Within HSEsol+SOC, monoclinic LaRhSi<sub>2</sub> (No. 11) is found to have a N(E) within ~0.2 eV of E<sub>F</sub> of 0.472 states/eV per atom.
the orthorhombic Rh<sub>4</sub>Ni(0 0 1) surface (No. 71) (13.2 Å thick layer) was studied in PBEsol, where its mean nearest-neighbor separation equals 2.543 Å, its slab thickness d between the centres of the outermost atoms equals 11.48 Å and its separation of the closest pair of atoms equals 2.505 Å.
Neutral antisite gallium on the arsenic sublattice in CuPt-ordered GaP<sub>0.5</sub>As<sub>0.5</sub> (28-atom supercell, elemental reference states) was studied in PBEsol+D3(BJ), where its E<sub>f</sub> equals 2.2 eV.
A film, in (001) orientation, of Pt<sub>2</sub>SnBi (t<sub>film</sub> ≈ 15 Å, surface ∥ parent {10-10}_hex, Sb replacing the outermost Bi) was studied in optB88-vdW, where its calculated VBM–CBM gap equals 0.0 eV.
the rhombohedral Sc<sub>3</sub>C(11-20) surface (No. 166) (8.2 Å thick layer) was studied in r²SCAN, where its N(E) within ~0.2 eV of E<sub>F</sub> equals 1.076 states/eV per atom.
An iridium substitutional on cobalt (next to 4 Al and 4 Hf) in trigonal HfCo<sub>3</sub>Al<sub>2</sub> (No. 164) (1-in-18 replacement) was studied in LDA, where its N(E) within ~0.4 eV of E<sub>F</sub> equals 0.628 states/eV per atom, its electron spin polarization in an energy window around E<sub>F</sub> equals 7.88 %, its M<sub>tot</sub> per cell equals 3.447 Bohr magnetons and its maximum local spin moment equals 0.254 Bohr magnetons.
Within r²SCAN, a neutral vacancy on the silicon sublattice (site 1 of 3) in monoclinic ordered WGe<sub>0.5</sub>Si<sub>1.5</sub> (No. 11) (simulation box of 24 atoms) is found to have a mean outward displacement of first-shell atoms from the defect site of -0.031 Å and a maximum host-atom displacement of 0.143 Å.
A (010) film of Ag2PdF4 (about 9 Å thick (on the ordered crystal's own axes), with H for the outermost F) was studied in PBEsol+DMFT, where its largest local d moment surviving at long times in the paramagnet equals 0.018 Bohr magnetons and its maximum instantaneous local moment of a d shell equals 0.887 Bohr magnetons.
Within PBEsol, the (100) surface of BaSrAu4 (Immm) (9.5 Å film) is found to have an electron work function of 3.4 eV.
tetragonal TiCo<sub>4</sub>Ge<sub>6</sub> (No. 121) was studied in r2SCAN+rVV10, where its calculated VBM–CBM gap equals 0.0 eV.
Within DD-PBE0, a germanium substitutional on silicon in orthorhombic K<sub>2</sub>SiP<sub>2</sub> (No. 72) (1-in-6 replacement) is found to have a calculated max. energy gap near E<sub>F</sub> of 2.333 eV and a calculated gap between the highest occupied and lowest unoccupied levels of 2.333 eV.
the monoclinic Ca<sub>2</sub>Pd<sub>6</sub>Sb(1 0 0) surface (No. 12) (19.0 Å thick layer) was studied in HSE06 (remark: doubtful: it includes the strain energy of another functional's geometry), where its surface energy equals 1.0 J/m².
SrCa8Pd6 (R-3) was studied in HSEsol, where its N(E) within ~0.4 eV of E<sub>F</sub> equals 0.383 states/eV per atom.
Within r2SCAN+rVV10, the tetragonal K<sub>2</sub>MnI<sub>5</sub>(1 0 0) surface (No. 107) (4.2 Å thick layer) is found to have an ionization potential of 6.0 eV.
Within MACE-MPA-0 (machine-learned potential), a neutral vacancy on the zirconium sublattice in tetragonal ScZr<sub>2</sub>InN (No. 123) (30-atom supercell, elemental reference states) is found to have an E<sub>f</sub> of 2.3 eV.
A selenium substitutional on tellurium (site 3 of 3) in trigonal GeBi<sub>4</sub>STe<sub>6</sub> (No. 164) (1-in-18 replacement) was studied in LDA, where its calculated max. energy gap near E<sub>F</sub> equals 0.267 eV and its calculated gap between the highest occupied and lowest unoccupied levels equals 0.267 eV.
the monoclinic Sn<sub>3</sub>Se<sub>4</sub>(1 1 0) surface (No. 12) (3.8 Å thick layer) was studied in r²SCAN, where its mean nearest-neighbor separation equals 2.668 Å, its slab thickness d between the centres of the outermost atoms equals 2.210 Å and its separation of the closest pair of atoms equals 2.537 Å.
Within HSE06, O substituting for N in Ba4N2FBr (R-3m) (1 in 8) (remark: doubtful) is found to have a M<sub>tot</sub> per cell of 0.250 Bohr magnetons and a maximum local spin moment of 0.009 Bohr magnetons.
Within r²SCAN, a bismuth substitutional on tellurium in trigonal FrKAg<sub>2</sub>Te<sub>2</sub> (No. 164) (1-in-8 replacement) is found to have a cell parameter a of 4.813 Å, a lattice parameter c of 10.71 Å, a mean dopant-site bond length (CN = 3) of 2.795 Å and a change in average atomic volume of 1.164 %.
La2Ir2Al3 (C2/m) was studied in PET-OMAD-S (machine-learned potential), where its bulk modulus equals 100 GPa.
Ni substituting for Cu (site 3 of 3) in Mg3IrCu2 (P-3m1) (1 in 12) was studied in PBEsol, where its N(E) within ~0.4 eV of E<sub>F</sub> equals 0.352 states/eV per atom.
the monoclinic HgGa<sub>2</sub>Se<sub>2</sub>(0 1 0) surface (No. 12) (7.5 Å thick layer) was studied in HSE06, where its ionization potential equals 4.7 eV.
The (10-11) surface of MgCu2Zn4 (R-3m) (10.8 Å film) was studied in PBEsol, where its calculated VBM–CBM gap equals 0.0 eV.
the monoclinic Cu<sub>2</sub>HfS<sub>3</sub>(1 1 0) surface (No. 12) (10.8 Å thick layer) was studied in r²SCAN, where its mean nearest-neighbor separation equals 2.275 Å, its slab thickness d between the centres of the outermost atoms equals 10.92 Å and its separation of the closest pair of atoms equals 2.211 Å.